water attack on cluster-modeled SiCN (Si(CH3)(OH)2-NHSiH3) with Si-N bond rupture in aqueous solution, in neat water with 3 additional explicit waters, associative route
functional: LC-ωPBE-D3(BJ)/SMD//B3LYP-D4
remark: this method missed its lab check; the change with temperature is unreliable; ωB97M-V's Si-N barriers are far below those from measured etch rates
per-bond log10 TST rate (rate in s⁻¹) in water alone at T = 80 °C: -3.1
per-bond log10 TST rate (rate in s⁻¹) in water alone at T = 160 °C: -2.0

B at the coincidence interface of Rh(111) with N-terminated wurtzite AlN(000-1), one solute atom per 0.75 nm², matched at 4:3 surface cells, rotated by 30°, AlN strained by -0.1% and -0.1%
functional: DFT (r2SCAN)
remark: not checked against measurements; an idealized interface, with no sites tried inside the AlN
energy to move a solute from an interstitial site in bulk Rh to the Rh fracture surface (negative if bound): -0.33 eV

theta-aluminum oxide in C2/m, no. 12, nitrogen-on-oxygen substitution, charge 0, spin 1/2, on the O site with 3 Al at a mean 1.79 Å, about Cs symmetry, nucleus: Al with 5 O at 1.88 to 2.02 Å and 1 N at 1.91 Å, 1.91 Å from the atom with the most spin
functional: r2SCAN on HSE06 geometries
²⁷Al quadrupolar coupling constant: -7.17 MHz
net spin within the atom's Voronoi cell: -0.003 electrons

Gd-doped wurtzite AlN with Gd on 16.7% of cation sites, (0001) film, equibiaxial strain +2%, one SQS realization, cell contents Al40Gd8N48
functional: DFT (r2SCAN)
remark: the same calculation in r2SCAN+rVV10 missed its lab check
thickness-mode electromechanical coupling coefficient kt²: 11.3 %

Ga2O3 in the amorphous phase, O atom (neighbours Ga at 1.87 Å (which has 5 O), Ga at 1.89 Å (5 O), Ga at 1.89 Å (4 O); 2.71 Å from the defect) at an O vacancy (charge +2; the missing O was bonded to 3 Ga; nearest metals Ga at 1.9 Å, Ga at 2.1 Å, Ga at 2.3 Å, Ga at 3.0 Å and Ga at 3.1 Å)
functional: r2SCAN ΔSCF
remark: not checked against measurements; a learned potential made the glass; includes a lasting rearrangement of the glass; without the cell's charged background, about 0.2 eV higher per unit of positive charge
XPS chemical shift ΔEb of the O 1s level relative to its mean in the defect-free film: 0.24 eV

NH adsorbed at the bare (110) facet of RuAl, molecularly adsorbed at 1.00 per nm²
functional: r2SCAN+rVV10
adsorbate net charge from Bader analysis: -1.02 e
ΔWF on adsorption: -0.23 eV
modulus of the adsorbate's Hirshfeld-projected spin magnetic moment: 0.00 Bohr magnetons

In-Ga-Zn oxide (amorphous, 1:1:2 metal atomic ratio), In atom (bonded to 5 O at 2.04 to 2.25 Å), melt-quench model no. 1, without defects
functional: DFT (r2SCAN)
remark: such values missed their lab check, which had only other elements; a learned potential made the glass; the sign means little, as η is near 1
¹¹⁵In quadrupolar coupling constant C_Q: -177 MHz
EFG asymmetry parameter η: 0.96

zirconium cobalt boride (ZrCo3B2) in P6/mmm, no. 191
functional: r2SCAN+SOC
remark: not checked against measurements; the lattice has imaginary phonons at 295 K in one or more functionals
SF, summed over both spins: 29.1 Å⁻²
mean Fermi velocity vF: 4.56 ×10⁵ m/s
density of states at the Fermi level: 0.532 states/(eV atom)

isolated system of one neutral germanium atom and one neutral rhenium atom, lowest-lying state found, unrestricted orbitals
functional: scalar-relativistic r2SCAN
⟨S²⟩ at 0.8 Å: 0.75
⟨S²⟩ at 0.9 Å: 0.76
⟨S²⟩ at 1 Å: 0.76
⟨S²⟩ at 1.1 Å: 0.76
⟨S²⟩ at 1.2 Å: 0.75
⟨S²⟩ at 1.3 Å: 3.76

gaseous Ti(NEtMe)3⁺, rearranged, cation of: tris(ethylmethylamido)titanium
functional: ωB97M-V//ωB97X-D3(BJ)
lowest-energy spin multiplicity: 1

gas-phase reaction WCl5 + Si(NH2)(OSiH3)3 → W(NH2)Cl4 + SiCl(OSiH3)3, second reactant: a molecular model of an amino group on oxide; surface modeled: silicon oxynitride
functional: ωB97M-V//ωB97X-D3(BJ)
remark: not checked against measurements; strong spin-orbit coupling is left out
doublet TS enthalpy relative to isolated reactants (T = 298 K): -8.3 kJ mol⁻¹

single Ru atom on freestanding 1T-PtSe2 monolayer with one Se vacancy in the top Se layer
functional: RPBE on r2SCAN+rVV10 geometries
remark: the same calculation in r2SCAN+rVV10 missed its lab check; the top is a crossing of two electronic states
ΔETS for atom permeation, referenced to the gas-phase atom: -1.75 eV
energy at the top of the pass-through path measured from the adatom state on the pristine monolayer: 0.84 eV

the gas-phase reaction Mo(PhEt)2 → Mo(cyclo[C(CH2)CHCHCHCHCH])(PhEt) + CH3, PhEt: ethylbenzene
functional: a collision-limit estimate on PBE0-D3(BJ) with Lindemann falloff
remark: not checked against measurements
log10 of an upper bound on the rate constant in s⁻¹ at 300 °C, in 100 Pa of N2: -8.4

gallium(III) phosphide, phosphorus–gallium divacancy (V_P–V_Ga), charge -1, spin 1/2, about Cs symmetry, nucleus: Ga with 4 P at 2.36 to 2.39 Å, 6.78 Å from the atom with the most spin
functional: r2SCAN on HSE06 geometries
remark: this charge is never the stable one; the isotropic part lacks core polarization; in a test radical the isotropic part was over 25% off the all-electron value
gallium-69 contact hyperfine constant: 17.3 MHz
⁶⁹Ga anisotropic hyperfine parameter b (A∥ = a + 2b): 1.91 MHz

gas-phase dissociation PhNHMe⁺ → Ph⁺ + NHMe, parent molecule: N-methylaniline
functional: ωB97M-V//ωB97X-D3(BJ)
remark: not checked against measurements
fragmentation energy at 0 K: 5.07 eV

Co(CH2CHCH2)(CO)3/CoSi(100) adsorption system (Co/Si-terminated, precovered with 14.1 Si atoms nm⁻²), lateral cell area: 1.56 nm²
functional: rev-vdW-DF2
longest cobalt-carbon bond length in the adsorbate: 2.12 Å
maximum C–C bond distance in the adsorbate: 1.42 Å
longest carbon-oxygen bond length in the adsorbate: 1.16 Å

Cu adatom on a free-standing h-BN monolayer with a 21.8° 5-7 grain boundary with B-B bonds, as adsorbed, incident from above
functional: r2SCAN+rVV10
remark: this method missed its lab check
height relative to the layer mid-plane (negative below): 2.11 Å

D019 Ni3Sn, r2SCAN-optimized geometry
functional: LAK
a-axis ρ₀λ figure of merit in the constant-mean-free-path approximation: 19.4 ×10⁻¹⁶ Ω m²
(ρ₀λ)_c, constant mean free path: 7.62 ×10⁻¹⁶ Ω m²
ρλ product (constant mean free path, from the direction-averaged conductivity): 12.8 ×10⁻¹⁶ Ω m²

intermetallic Al4Ca in I4/mmm, no. 139
functional: DFT (PBEsol)
remark: not checked against measurements
electron-phonon coupling parameter: 0.430
a-axis transport EPC constant: 0.476
transport electron-phonon coupling constant λtr along c: 0.398
ω_log: 14.3 meV

amorphous In-Ga-Zn oxide (In:Ga:Zn = 3:2:1), 12 non-hydroxyl O atoms (those within 4 Å of the defect) at interstitial H (charge +1; as a hydroxyl; nearest metals In at 2.5 Å, In at 2.7 Å, In at 2.7 Å, In at 2.9 Å and Ga at 2.9 Å)
functional: DFT (r2SCAN)
remark: not checked against measurements; a learned potential made the glass; without the cell's charged background, about 0.2 eV higher per unit of positive charge
average initial-state O 1s core-level binding energy shift relative to the same atoms in the defect-free structure: 0.11 eV

monoclinic HfO2 in P21/c, interstitial Ta, net spin 1 μB at charge +2 and 0 μB at charge +1
functional: DD-r2SCAN
remark: such values missed their lab check
emission linewidth at 0 K for electron capture by the +2 charge state: 0.44 eV

α-quartz silicon dioxide in P3221, no. 154, vacancy-boron pair (V_O–B_Si), charge 0, C1 symmetry, local vibrational mode: the highest of 4, mainly a stretch of O-B
functional: HSE06 at r2SCAN's lattice
remark: its lab check passed, but had no case like this
vibrational frequency in the harmonic approximation: 1387 cm⁻¹

O vacancy near the interface of a SiO2 layer on the polar faces of GaN, SiO2/GaN interface #2 (N-polar, (000-1)), 4.8 Å on the amorphous SiO2 side, bonded to 2 Si, EF at the valence-band top of GaN, O2 molecules as reference
functional: DFT (r2SCAN)
remark: one site in one model; a nearby site is lower; a lower state of another sort isn't counted; not checked against measurements
defect formation energy in charge state +2: 4.30 eV

polar orthorhombic (Pca21) HfO2 with V on 12.5% of the cation sites and N on 6.25% of the anion sites, 0 GPa, Hf28V4O60N4 quasirandom supercell, single configuration
functional: r2SCAN+rVV10
ECN(N): 1.0
average bond distance of N to its bonded neighbors: 1.648 Å